Computed values

Formula	Case	Functional	Remark	Log10 of the net rate per site in s⁻¹, ignoring competing reactions (150 °C)	Log10 of the net rate per site in s⁻¹, ignoring competing reactions (250 °C)	Log10 of the net rate per site in s⁻¹, ignoring competing reactions (350 °C)
amorphous SiO2 with 4.1 OH/nm²	reaction O-H* + Ir(acac)3 → O-Ir(acac)2* + Hacac (Ir(acac)3 = tris(acetylacetonato)iridium) at a full inhibitor layer of (dimethylamino)trimethylsilane (bound by SiMe3(NMe2) + H* → SiC3H9* + C2H7N; 2.8 per nm²), less one molecule per cell,, 1.45 nm² cell, gas at 10 Pa	transition-state theory on r2SCAN+rVV10	not checked against measurements; from a constrained structure, not a true saddle; one patch of a glass that a learned potential made; the slab has a lower form; the top may be a constrained point on the way into the layer; with estimated vibrations	-19.6	-16.8	-14.8